Within harmonic transition-state theory on RPBE//rev-vdW-DF2, the reaction CH3CH2OH* → CH2CH2OH* + H* on Mo(110) precovered with 5.3 Br per nm² (1.12 nm² cell) (remark: any barrier to entering the layer is left out) is found to have a log10 of the reaction probability per collision from the gas (300 °C, if the layer doesn't block it) of -17.4. the reaction Ru(tmm)(CO)3* → Ru(tmm)(CO)2* + CO* on Ru(0001) precovered with 3.1 tmm per nm² (1.59 nm² cell, tmm: trimethylenemethane) was studied in harmonic transition-state theory on RPBE//rev-vdW-DF2 (remark: getting through the layer probably has a higher barrier; may be too fast, as any rise to the separated fragments isn't counted), where its log10 of the reaction probability per collision from the gas (300 °C, if the layer doesn't block it) equals -42.4.